First-principles data

compound  space group  system  method  result
InAlSe₃(101̄0) slab  R32, rhombohedral  7.8 Å thick film  PBE  calculated band gap 1.03 eV
ordered Mo₀.₅W₀.₅O₃  P4mm, tetragonal  phosphorus on the oxygen site (PO) (next to 1 W), doped with 16.7% phosphorus and biaxially strained by +1.5% in the (001) plane  LDA  net spin moment of the cell 1.075 μB; largest spin moment on one atom 0.407 μB
Si₉C₈As  R3m, rhombohedral  distant pair  r2SCAN  calculated widest gap near the Fermi level 2.246 eV; calculated gap between filled and empty levels 0.000 eV
B₃P₂N  Cmcm, orthorhombic  2D form, 1-layer slab  rev-vdW-DF2  calculated smallest direct gap 0.919 eV